Simulation summary

When C₁₂H₃₂Cl₂CuN₄O₈ (P1̄, triclinic) is calculated with r2SCAN+rVV10, the absolute difference between majority- and minority-spin VBM energies is 1.52 eV and the width of the fully spin-polarized energy window above the CBM is 3.08 eV.
We ran DFT (r2SCAN) on La2AuZn5 (Cmcm) and found that its ⟨q_Bader⟩(La) is 1.50 e, its ⟨q_Bader⟩(Au) is -1.38 e and its ⟨q_Bader⟩(Zn) is -0.32 e.
We ran DFT (r2SCAN) on UIrGe (Pnma, orthorhombic) (remark: metallic, and in good metals electrons carry most of the heat) and found that its bulk-to-shear modulus ratio is 2.88, its longitudinal sound velocity is 3.93 km/s, its transverse speed of sound is 1.92 km/s, its average acoustic velocity is 2.15 km/s, its Debye characteristic temperature is 240 K and its κ_min is 0.61 W/m-K.
We ran DFT (r2SCAN) on BaRhZnIn₂ (P4/mmm, tetragonal) and found that its shear modulus is 31.0 GPa, its elastic modulus is 80.1 GPa, its Poisson's ratio σ is 0.29, its ρ_calc is 6.78 g/cm3, its K is 63.4 GPa and its A^U is 3.3.
We ran DFT (r2SCAN) on Ca5Au4Ga (P4/mmm) and found that its E_form is -0.75 eV atom⁻¹.
We ran DFT (r2SCAN) on Pb2V2O7 (P21/c) and found that its V–O nearest-neighbor distance is 1.66 Å and its Pb–O nearest-neighbor distance is 2.36 Å.
We ran DFT (r2SCAN) on CaMo₂Ge₂C (P4/mmm, tetragonal) and found that its 400–700 nm absorption cross section per volume of a sphere in water in the small-particle limit is 13 μm²/μm³ and its 700–1350 nm absorption cross section per volume of a sphere in water in the small-particle limit is 4.1 μm²/μm³.
When MnCo₄Al₅ (P4/mmm, tetragonal) is calculated with DFT (r2SCAN), the Mn 3d electron count per atom (filled states) is 5.9, the occupied Mn 3d band center relative to the Fermi level is -2.38 eV, the Co 3d electron count per atom (filled states) is 8.1, the occupied Co 3d band center relative to the Fermi level is -1.95 eV, the Al 3p electron count per atom (filled states) is 2.3 and the occupied Al 3p band center relative to the Fermi level is -4.28 eV.